{"compound": "Sc₂MgGa₂", "space_group": "P4/mbm, #127", "method": "DFT (r2SCAN)", "hyperbolic window width ΔE [eV]": 0.00, "chroma C*": 7, "CIE L*": 78, "CIELAB red–green component": 1, "CIE 1976 colour parameter b*": 6, "lowest principal plasma energy [eV]": 3.06}
{"compound": "ScSbO₄", "space_group": "P2/c, #13", "method": "DFT (r2SCAN)", "formation enthalpy [eV/atom]": -2.6}
{"compound": "ScAu₂", "space_group": "I4/mmm, #139", "method": "DFT-PBE", "theoretical density [g cm⁻³]": 12.98, "energy relative to competing phases [meV per atom]": -121, "cohesive energy per atom [eV/atom]": 4.23, "N(EF) [per eV per atom]": 0.37}
{"compound": "CsInF4", "space_group": "P4/mbm", "method": "DFT (r2SCAN)", "formation enthalpy [eV/atom]": -2.9}
{"compound": "CsLi₄BrCl₄", "space_group": "Amm2, #38", "method": "DFT (r2SCAN)", "high-frequency dielectric constant": 2.55, "wavenumber of the lowest optical phonon at the Γ point [cm-1]": 43, "maximum zone-center phonon frequency with LO-TO splitting [cm-1]": 433, "average polar-mode frequency ⟨ω⟩ [cm-1]": 99}
{"compound": "CsB(OH)₄·2H₂O", "space_group": "P2₁2₁2, #18", "system": "treated as non-magnetic", "method": "DFT (r2SCAN)", "formation enthalpy [eV/atom]": -1.4}
{"compound": "NaSrHg₂", "space_group": "Amm2, #38", "method": "r2SCAN, for the best-conducting or the mean polarisation", "lowest plasmon energy for the most conductive or the average polarisation [eV]": 3.06}
{"compound": "Ni4Ge3P9", "space_group": "Cm", "system": "no spin", "method": "DFT (r2SCAN)", "average volume per atom [Å³/atom]": 15}
{"compound": "BaAl₂", "space_group": "Fd-3m, #227", "method": "r2SCAN+rVV10", "α_sol (flat surface) [%]": 37, "plasmonic quality factor −ε1/ε2 at 633 nm": 0.45, "reflectance at 633 nm [%]": 62, "visible light transmission (VLT) at 10 nm film thickness [%]": 24, "polarised reflectance contrast ΔR at 633 nm [points]": 0, "median-to-maximum ratio of the plasma frequencies along the three principal axes": 1}
{"compound": "Zr₂B", "space_group": "R-3m, #166", "method": "DFT (r2SCAN)", "net magnetic moment μ [Bohr magnetons per atom]": 0.0}
{"compound": "CeThO₄", "space_group": "R-3m, #166", "method": "hybrid DFT (HSE06)", "theoretical bandgap energy [eV]": 3.5}
{"compound": "BaCd₂P₂", "space_group": "P-3m1, #164", "method": "r2SCAN+rVV10", "net magnetic moment μ [Bohr magnetons per atom]": 0.0}
{"compound": "formonitrile", "space_group": "Imm2, #44", "method": "hybrid DFT (HSE06)", "theoretical bandgap energy [eV]": 8.0}
{"compound": "chalcopyrite InGaP2", "space_group": "I-42d", "system": "gap: HSE06, wavelength: 1550, thickness: 500", "method": "an independent-particle absorption spectrum with spin-orbit coupling (PBE, with HSE06's shift)", "theoretical energy of the absorption threshold above the fundamental gap, including spin–orbit interaction [eV]": 0.05, "polarization anisotropy of the absorption onset with spin-orbit coupling [eV]": 0.02, "α_SOC(1550 nm) [per μm]": 0.00, "upper limit of solar power conversion efficiency (PCE) for a 500 nm film with SOC included [%]": 20.4, "refractive index n at 1550 nm (with SOC)": 3.11, "SOC-included refractive-index anisotropy Δn at 1550 nm": 0.021}
{"compound": "lutetium dodecaboride", "space_group": "Fm-3m, #225", "method": "DFT (r2SCAN)", "average volume per atom [Å³/atom]": 8}
{"compound": "Li₂BaSnS₄", "space_group": "I-42m, #121", "method": "DFT (r2SCAN)", "high-frequency dielectric constant": 4.57, "wavenumber of the lowest optical phonon at the Γ point [cm-1]": 87, "maximum zone-center phonon frequency with LO-TO splitting [cm-1]": 402}